Computed values

With RPBE//r²SCAN+rVV10, we obtain for the etch step (*O)2SiF2 + PF3(g) → (*O)SiF3 + *OPF2 (PF3 breaking the Si-O back bond; once the site has reacted with 1 HF) on α-cristobalite SiO2(101) at a single-silanol coverage of 4.9 groups/nm² (1.63 nm² cell) (remark: not checked against measurements) an adsorption energy before reaction (negative if bound) of 0.13 eV, a reaction energy (from the separated reactants to the product) of 1.40 eV and a reaction energy (from the separated reactants to the product, at the best site found) of 0.98 eV. Calculations on the reaction SiH3CH3(g) → SiH3* + CH3* (dissociative adsorption) at two top atoms that surface each other across a trough (bare Si and bare Si) on otherwise H-terminated Si(110) (1.25 nm² cell) with HSE06-D3(BJ)//r²SCAN+rVV10 (remark: not checked against measurements) yield an adsorption energy before reaction (negative if bound) of -0.35 eV and a reaction energy (from the separated reactants to the product) of -2.39 eV.